PbAl2Cl8 in C2/c by r2SCAN + SOC → VB spin splitting 0.00 meV, VB spin-splitting coefficient α 0.00 eV Å, magnitude of the conduction-band spin splitting 0.00 meV, spin-splitting coefficient α<sub>CB</sub> 0.00 eV Å
Cs2 O3 Te1 in P321 by r2SCAN + SOC → VB spin splitting 0.00 meV, magnitude of the conduction-band spin splitting 0.00 meV
Bi1 Cu1 La2 Se5 in Cmc2<sub>1</sub> by r2SCAN + SOC → VB spin splitting 7 meV, VB spin-splitting coefficient α 0.06 eV Å, magnitude of the conduction-band spin splitting 410 meV
Na1 Sb1 in P2<sub>1</sub>/c by r2SCAN + SOC → VB spin splitting 0.00 meV, VB spin-splitting coefficient α 0.00 eV Å, magnitude of the conduction-band spin splitting 0.00 meV, spin-splitting coefficient α<sub>CB</sub> 0.00 eV Å
Cl2 Na2 O5 Pa2 in I4/mmm by r2SCAN + SOC → VB spin splitting 0.00 meV, VB spin-splitting coefficient α 0.00 eV Å, magnitude of the conduction-band spin splitting 0.00 meV, spin-splitting coefficient α<sub>CB</sub> 0.00 eV Å
Ag2 Br6 Tl1 Y1 in R3 by r2SCAN + SOC → VB spin splitting 10 meV, VB spin-splitting coefficient α 0.09 eV Å, magnitude of the conduction-band spin splitting 0.00 meV
Cl9 Mg2 Sn1 Tl3 in P-3m1 by r2SCAN + SOC → VB spin splitting 0.00 meV, VB spin-splitting coefficient α 0.00 eV Å, magnitude of the conduction-band spin splitting 0.00 meV, spin-splitting coefficient α<sub>CB</sub> 0.00 eV Å
Na7 O24 P7 Y2 in P2/c by r2SCAN + SOC → VB spin splitting 0.00 meV, VB spin-splitting coefficient α 0.00 eV Å, magnitude of the conduction-band spin splitting 0.00 meV, spin-splitting coefficient α<sub>CB</sub> 0.00 eV Å